Computed values

1. α-nitrogen in Pa-3, No. 205: optB88-vdW volume per atom 19.7 Å^3/atom